Computed values

DFT-PBEsol predicts that a (100)-oriented surface of Al$_{3}$Cu$_{4}$Ir$_{3}$ in P2/m (16.9 Å film) has a work function of 4.70 eV.